At the transition-state theory on HSE06-D3(BJ)//r2SCAN+rVV10 level, the reaction O-H* + Mo(NtBu)2(NMe2)2 → O-Mo(NtBu)2(NMe2)* + HNMe2 (Mo(NtBu)2(NMe2)2 = bis(tert-butylimido)bis(dimethylamido)molybdenum) at a full inhibitor layer of (dimethylamino)trimethylsilane (bound by SiMe3(NMe2) + H* → SiC3H9* + C2H7N; 2.8 per nm²) on amorphous SiO2 with 4.1 OH per 100 Å² of surface (10 Pa gas pressure, 1.45 nm² cell) (remark: not checked against measurements; one patch of a glass that a learned potential made; the slab has a lower form; with estimated vibrations) shows a log10 of the net rate per site in s⁻¹ at 150 °C, ignoring competing reactions of -28.0, a log10 of the net rate per site in s⁻¹ at 250 °C, ignoring competing reactions of -24.2 and a log10 of the net rate per site in s⁻¹ at 350 °C, ignoring competing reactions of -21.6.
According to transition-state theory on r2SCAN+rVV10, the reaction Ru(tmm)(CO)3 → C7H5O3Ru* + H* (by C-H scission; Ru(tmm)(CO)3 = tricarbonyl(trimethylenemethane)ruthenium) at a full inhibitor layer of 2,2,6,6-tetramethyl-3,5-heptanedione (enol) (bound by Hthd → C11H19O2* + ½ H2; 1.9 per nm²) on Ru (0001), bare (10 Pa gas pressure, 1.57 nm² cell) (remark: not checked against measurements; an unconfirmed saddle; assumes that the H is carried off; the inhibitors move aside, over an unknown barrier; the top may be a constrained point on the way into the layer; with estimated vibrations) has a log10 of the net rate per site in s⁻¹ at 150 °C, ignoring competing reactions of -20.2, a log10 of the net rate per site in s⁻¹ at 250 °C, ignoring competing reactions of -16.6 and a log10 of the net rate per site in s⁻¹ at 350 °C, ignoring competing reactions of -14.1.